Simulation summary

Task: estimate the ωB97X-D3(BJ) result for gaseous CoCl(CO)3 (name: tricarbonylchlorocobalt) (remark: a ground state's spin is unsure).
Answer: r(Co-Cl) 2.157 Å, central atom–ligand distance d(Co–C) 1.920 Å, angle C-Co-C 100 deg and angle subtended at Co by C and Cl 118 deg

Task: estimate the PBE0-D3(BJ) result for gaseous CoCl(CO)4 (remark: a ground state's spin is unsure).
Answer: d_Co-Cl (central atom-ligand bond) 2.244 Å, min. d(Co-C) (central atom–ligand) 1.756 Å, r_max(Co–C), central atom to ligand 1.816 Å, IAO charge on the central Co 0.70 e and net atomic charge of the central cobalt atom by Bader partitioning 0.73 e